DFT results

| Compound | System | Theory | Remark | Result |
|---|---|---|---|---|
| adsorbate-free Mo(110) | reaction MoO2Cl2 → MoO2Cl* + Cl* (dissociative adsorption), 1.12 nm² supercell | RPBE//r2SCAN+rVV10 | not checked against measurements; other bonds change too | reaction energy (from the separated reactants to the product) -2.69 eV |
| OH-terminated α-cristobalite SiO2(101) with 4.9 single Si-OH groups per nm² | band of the Si-O stretch of OH bonded to Si (mixed with the motion of the slab's own bonds; the 2nd highest in wavenumber of 3 such; one mode per cell) at the reacting site after the step O-H* + Si(nPr)(OMe)3 → O-Si(nPr)(OMe)2* + MeOH, 1.6 nm² surface cell | DFT (PBEsol) | not checked against measurements; the product may have lower forms; rough, from few k-points | infrared intensity (per cell, summed over both in-plane directions) 130 km/mol |
| bare W(110) | reaction C5H13O2Si* + H2O → C5H14O2Si + OH* at a full inhibitor layer of trimethoxy(propyl)silane (bound by Si(nPr)(OMe)3 → SiC5H13O2* + CH2O* + ½ H2; 2.0 per nm²), 1.48 nm² cell | r2SCAN+rVV10 | the reference surface relaxed to a lower form | lower bound on the transition state's imaginary frequency 1188 cm-1; zero-point correction to the transition-state energy (relative to the separated reactants) -0.07 eV |
| SiH2CH2CHCH2 on Co/Si-terminated CoSi(100) | - | rev-vdW-DF2 | - | shortest bond from adsorbate C to surface Co 2.07 Å; shortest bond from adsorbate Si to surface Co 2.27 Å; shortest bond from adsorbate Si to surface Si 2.78 Å; shortest bond from adsorbate H to surface Co 1.58 Å; longest C-C bond length within the adsorbate 1.50 Å; C-Si bond length within the adsorbate 1.91 Å |
| the reaction NHN* → NH* + N* on Ni(111) | - | RPBE//rev-vdW-DF2 | - | activation barrier from the adsorbed reactant 0.89 eV |
| amorphous multicomponent oxide with In, Ga and Zn cations in a mole ratio of 4:2:3 | In atom (bonded to 5 O; 3.73 Å from the defect) at interstitial H (charge -1; as a hydroxyl; nearest metals Ga at 2.2 Å, Zn at 2.2 Å, Ga at 2.5 Å, Zn at 2.6 Å and In at 3.1 Å) | HSE06 on r2SCAN geometries | such values missed their lab check, which had only other elements; a learned potential made the glass; metals trap two of the electrons, and in HSE06 such forms are almost never as stable as charge +1; includes a lasting rearrangement of the glass | quadrupole coupling C_Q of ¹¹⁵In 352 MHz |
| Ru(PF2)2(PF3)* → Ru(PF2)(PF3)* + PF2* on Ru(0001) | - | optB88-vdW//rev-vdW-DF2 | this method puts whole depositions too far uphill; a ligand is bound by another atom than usual | reaction energy (each species adsorbed separately) 0.22 eV |
| the product complex of the gas-phase protolysis Pt(MeCp)(CH3)3 + HCl → Pt(CH3)3Cl + MeCpH | singlet; MeCpH: 1-methylcyclopentadiene | ωB97M-V//ωB97X-D3(BJ) | not checked against measurements | enthalpy at 298 K relative to the separated reactants -27.4 kJ/mol |
| single gas-phase pair of neutral Al and Cr atoms | lowest-energy state found, ratio of the interatomic potential to the unscreened nuclear repulsion | scalar-relativistic r2SCAN | not checked against measurements | screening function (0.15 Å apart) 0.358; screening function (0.2 Å apart) 0.273; screening function (0.25 Å apart) 0.216; screening function (0.3 Å apart) 0.176; screening function (0.35 Å apart) 0.140; screening function (0.4 Å apart) 0.111 |
| CH2CCCHCHCHCO* → CH2CCCHCHCH* + CO* on Rh(211) | - | r2SCAN+rVV10//rev-vdW-DF2 | not checked against measurements; the slab's lower magnetic state isn't used | reaction energy (each species adsorbed separately) -0.84 eV |
| CCHCH2CCCHCHC on Ir(211) | - | optB88-vdW//rev-vdW-DF2 | the same calculation in rev-vdW-DF2 missed its lab check | formation energy (against CH4(g) and H2(g)) 7.51 eV |
| the reaction Ni(CH2CHCH2)(CH2CHCH)* → Ni(CH2CHCH2)* + CH2CHCH* on Ni-terminated δ-Ni2Si(100) (axes b < a < c) | - | harmonic transition-state theory on r2SCAN+rVV10//rev-vdW-DF2 | the same calculation in rev-vdW-DF2 missed its lab check on barriers; the saddle has no imaginary mode on a rigid slab | log10 of the forward rate constant in s⁻¹ (200 °C) 7.9; log10 of the forward rate constant in s⁻¹ (300 °C) 8.7; log10 of the forward rate constant in s⁻¹ (400 °C) 9.3; log10 of the backward rate constant in s⁻¹ (300 °C, per site at unit coverages) 8.2 |
| H/Si(110) | reaction SiCl4(g) + H* → SiCl3* + HCl(g) (exchange with a surface group; the two bonds swap partners) at a surface Si atom, 1.25 nm² supercell | r2SCAN+rVV10 | not checked against measurements | activation barrier (from the adsorbed state) 2.79 eV; transition-state energy (relative to the separated reactants) 2.50 eV; reverse barrier (from the adsorbed products) 1.94 eV; overall barrier (largest rise from any state to a later one, desorption included) 2.79 eV |
| dissociation of adsorbed SiH3SiH2SiH2 into adsorbed SiH2SiH2 and adsorbed SiH3 on the Ru/Si-terminated (110) surface of CsCl-type RuSi | - | harmonic transition-state theory on rev-vdW-DF2 | this method missed its lab check on barriers; an adsorbate has partly split; the saddle has no imaginary mode on a rigid slab; an earlier saddle may be higher; further bonds break past the saddle | log10 of the forward rate constant in s⁻¹ (200 °C) 0.9; log10 of the forward rate constant in s⁻¹ (300 °C) 2.9; log10 of the forward rate constant in s⁻¹ (400 °C) 4.2 |
| gas-phase reaction ZnCl(OEt) → ZnCl(OH) + C2H4 | - | transition-state theory on CCSD(T)//PBE0-D3(BJ) | not checked against measurements | log10 of the high-pressure rate constant in s⁻¹ (200 °C) -15.0; log10 of the high-pressure rate constant in s⁻¹ (300 °C) -10.0; log10 of the high-pressure rate constant in s⁻¹ (400 °C) -6.5 |
| ZrO2 (tetragonal, P42/nmc, (100) orientation) between the Ti-terminated (111) faces of two TiN electrodes shorted together | 8 cation planes thick, clamped to the polar phase's lattice, pseudocubic indices, fourfold axis in the plane along the polar phase's long axis, rock-salt TiN strained to fit the film, abrupt single-domain model | PBEsol on r2SCAN+rVV10 geometries | the same calculation in HSE06 missed its lab check; a band edge is near the Fermi level in r2SCAN+rVV10, so carriers may spill into the film | electron barrier (mean of both interfaces) 0.19 eV; hole barrier (mean of both interfaces) 3.87 eV |
| interstitial F atom beneath the C54-TiSi2(111) surface with Si termination | axes a < b < c, the most weakly bound atom of an adsorbed layer of 10.3 F atoms/nm² (7 per cell), with the others left on the surface, most stable site up to 2.15 Å deep | rev-vdW-DF2 | this method missed its lab check on pure metals; the clean surface is partly reconstructed; the layer reconstructs the surface, and other reconstructions may be lower | energy relative to F on the surface 3.80 eV |
| otherwise clean Ge(001)-2×1 | reaction GeH2* → Ge* + H2(g) (elimination from an adsorbed fragment; the group's H leaves with one of its own H atoms) bridging the two atoms of one dimer (Ge and Ge), 2.56 nm² cell | r2SCAN+rVV10 | the surface rearranged as it relaxed | zero-point correction to the activation barrier -0.08 eV; zero-point correction to the reaction energy (to the separated products) -0.13 eV |
| gaseous InHF2⁻ | doublet, anion of: difluorohydridoindium | ωB97X-D3(BJ) | - | harmonic wavenumber (mode 1 of 6 in ascending order) 146 cm-1; harmonic wavenumber (mode 2 of 6 in ascending order) 438 cm-1; harmonic wavenumber (mode 3 of 6 in ascending order) 453 cm-1; harmonic wavenumber (mode 4 of 6 in ascending order) 460 cm-1; harmonic wavenumber (mode 5 of 6 in ascending order) 472 cm-1; harmonic wavenumber (mode 6 of 6 in ascending order) 1524 cm-1 |
| the aqueous cleavage of the Si-Si bond of Si(OH)-Si under the dimer of a nine-atom cage cut from Si(100) and capped with H (a cluster model of silicon) by HF | 3 further explicit waters, etchant at 1 mol/L, associative path | ωB97M-V/C-PCM//B3LYP-D4 | this method missed its lab check | Gibbs energy of the reactant complex relative to the separated reactants (25 °C) 20.1 kJ/mol; Gibbs energy of the first intermediate relative to the separated reactants (adduct, 25 °C) 66.1 kJ/mol; Gibbs energy of the second transition state relative to the separated reactants (Si-Si breaks, 25 °C) 85.7 kJ/mol; Gibbs energy of the second intermediate relative to the separated reactants (with the bond broken and a new group on the center, 25 °C) 78.0 kJ/mol; Gibbs energy of the third transition state relative to the separated reactants (2 H transfers, 25 °C) 79.4 kJ/mol; Gibbs energy of the product complex relative to the separated reactants (25 °C) -82.2 kJ/mol |
| beta-MoSi2 | ruthenium in an interstitial position (Ru_i) | HSE06 hybrid DFT | a lower state may be missing; this method missed its lab check | highest stable charge 0.00 e; lowest stable charge -2 e |
| the reactant complex of the gas-phase reaction Al(CH3CH(CH3)O)(CH3)2 + SiF(OH)(OSiH3)2 → Al(OSiF(OSiH3)2)(CH3CH(CH3)O)(CH3) + CH4 | singlet; second reactant: a molecular model of a silanol beside a fluoride; surface modeled: silica | PW6B95-D3(BJ)//ωB97X-D3(BJ) | not checked against measurements | enthalpy at 298 K relative to the separated reactants -98.0 kJ/mol |
| reaction SeCl(NH2)(g) + e⁻ → Se(NH2)⁺(g) + Cl⁻(g) + e⁻ | - | ωB97M-V//ωB97X-D3(BJ) | not checked against measurements; spin-contaminated | thermochemical threshold energy at 0 K 7.50 eV |
| gas-phase reaction Al(CH3)3 + Si(OH)3(Si(OH)3) → Al(Si(OH)3)(CH3)2 + Si(OH)3(CH3) | second reactant: a molecular model of an oxygen vacancy, which is an Si-Si bond; surface modeled: silica | PW6B95-D3(BJ)//ωB97X-D3(BJ) | not checked against measurements; the pair has a much lower bound form, so the molecule may stay on the site instead | reaction enthalpy at 298 K -7.6 kJ/mol |
| gallium arsenide GaAs | tungsten substituting for gallium (WGa), net charge: +1, unpaired electrons: 2, free-carrier scattering omitted | HSE06 (partly with r2SCAN force constants) + T-matrix and Boltzmann transport | the same calculation in r2SCAN missed its lab check on dopants that give free carriers; the defect's scattering is probably a little low; leaves out scattering by the defect's spin or reorientation | lattice thermal conductivity at 300 K (1e17 defects/cm³) 46.1 W/(m K); lattice thermal conductivity at 300 K (1e18 defects/cm³) 45.6 W/(m K); lattice thermal conductivity at 300 K (1e19 defects/cm³) 41.6 W/(m K); lattice thermal conductivity at 300 K (1e20 defects/cm³) 26.6 W/(m K); lattice thermal conductivity at 300 K (1e21 defects/cm³) 10.5 W/(m K) |
| polar orthorhombic (Pca21) HfO2 with Ca on 3.12% of the cation sites and compensating vacancies on 1.56% of the O sites | (111) film at 0% biaxial strain, one quasi-random Hf31CaO63 cell, lowest unconstrained path found for polarization reversal in 32 formula units | r2SCAN+rVV10 | not checked against measurements | switching barrier 52.9 meV per formula unit |
| β-Si3N4(0001) with 6.0 NH2 and 6.0 NH per nm² | reaction N-AlMe2* + NH3 + NH3 → N-AlMe(NH2)* + CH4 + NH3 (co-reactant's ligand exchange; following N-H* + AlMe3 → N-AlMe2* + CH4; the grafted Al is bonded to one N and two NH2 of the surface), 1.50 nm² cell | r2SCAN+rVV10 | this method missed its lab check on barriers | activation barrier (from the adsorbed state) 1.53 eV; transition-state energy (relative to the separated reactants) 0.76 eV |
| polar orthorhombic (Pca21) ZrO2 with Nd on 12.5% of the cation sites and compensating vacancies on 3.12% of the O sites | stress-free, one quasi-random Zr28Nd4O62 cell | r2SCAN+rVV10 | not checked against measurements; the polar phase is strongly distorted | Hill bulk modulus 198 GPa; Hill shear modulus 85 GPa |
| an isolated pair of neutral As and Hf atoms | lowest electronic state found, relative to the separate atoms | scalar-relativistic r2SCAN | not checked against measurements; lacks spin-orbit coupling, which matters here | interaction energy (1 Å apart) 182.7 eV; interaction energy (1.1 Å apart) 115.5 eV; interaction energy (1.2 Å apart) 73.65 eV; interaction energy (1.3 Å apart) 47.48 eV; interaction energy (1.4 Å apart) 30.37 eV; interaction energy (1.5 Å apart) 18.81 eV |
| amorphous gallium-zinc oxide (1:1 Ga:Zn) | Ga atom (bonded to 4 O; 3.19 Å from the defect) at an O vacancy holding one H (charge +1; as H on metal; the missing O was bonded to 2 Ga and 2 Zn; nearest metals Zn at 1.6 Å, Zn at 1.9 Å, Ga at 3.1 Å, Zn at 3.1 Å and Ga at 3.2 Å) | r2SCAN meta-GGA | such values missed their lab check; a learned potential made the glass; includes a lasting rearrangement of the glass | quadrupole coupling C_Q of ⁷¹Ga 20.4 MHz; field-gradient asymmetry η 0.46 |
| initially bare CoSi2(111), ending in a Si-Co-Si trilayer, after adsorbing 24.6 H per nm² | 1.10 nm² supercell | r2SCAN+rVV10 | a rebuilt layer, which a real surface needn't reach | number of broken back bonds in the cell 2 |
| amorphous Al2O3 with 7.2 OH/nm² | reaction W(CO)6 → W(CO)5* + CO at a full inhibitor layer of aniline (bound by aniline + OH* → C6H6N* + H2O; 4.5 per nm²), surface cell area 1.11 nm² | ωB97M-V//r2SCAN+rVV10 | not checked against measurements; from a constrained structure, not a true saddle; one patch of a glass that a learned potential made; the slab has a lower form | transition-state energy (relative to the separated reactants) 6.74 eV; activation barrier (from the adsorbed state) 7.15 eV; shift of the transition-state energy by the inhibitor (inhibited less uninhibited surface, each at its best site) 6.16 eV |